Computed values

HSE06-D3(BJ)//r2SCAN+rVV10 run on hydroxylated (0001) surface of α-quartz SiO2 with 9.7 geminal silanol groups nm⁻², etch step (*O)2Si(OH)2 + HF(g) + NH3(g) → (*O)2SiF(OH) + H2O(g) + NH3(g) (HF replacing OH, with NH3 as the proton's relay), 1.44 nm² cell (remark: not checked against measurements; a proton is already shared or passed in the adsorbed state) finished: total adsorption energy of both molecules before reaction, negative if bound = -1.32 eV
HSE06-D3(BJ)//r2SCAN+rVV10 with a CCSD(T) cluster correction run on β-Si3N4(10-10) with 4.5 NH2 and 4.5 NH per nm², etch step (*N)3Si(NH2) + HF(g) + NH3(g) → (*N)3SiF + NH3(g) + NH3(g) (HF replacing NH2, with NH3 as the proton's relay), 1.32 nm² cell (remark: not checked against measurements; a proton is already shared or passed in the adsorbed state) finished: total adsorption energy of the two co-adsorbed reactants (negative for exothermic adsorption) = -1.22 eV